* a-SiO2 (4.1 OH/nm²), reaction [C11H19O2]* + HfCl4 → Cl* + [C11H19O2]HfCl3 at a full inhibitor layer of 2,2,6,6-tetramethyl-3,5-heptanedione (enol) (bound by Hthd + OH* → C11H19O2* + H2O; 1.4 per nm²), 1.45 nm² supercell: r²SCAN+rVV10 (remark: an unconfirmed saddle; one patch of a glass that a learned potential made; the reference layer relaxed to a lower form; the slab has a lower form) Bader net atomic charge of the reacting Si at the saddle point 3.27 e, Bader net atomic charge of the reacting O at the saddle point -1.36 e, Bader net atomic charge of the reacting Hf at the saddle point 2.53 e, Bader net atomic charge of the reacting Cl at the saddle point -0.66 e
* cubic germanium in No. 227, Al replacing Ge at the coherent twin interface with (111) twin plane, charge state 0, with its electron or hole retained, as under heavy doping: r²SCAN (VASP) Bader charge of Al at the site nearest the fault plane 1.8 e, closest aluminum–germanium contact at the position nearest the plane of the fault 2.456 Å, off-center displacement of Al at the site closest to the fault plane 0.01 Å, Bader charge on Al in the bulk-like region far from the fault 1.8 e, d_min(Al–Ge) far from the fault 2.452 Å, off-center displacement of Al far from the fault 0.00 Å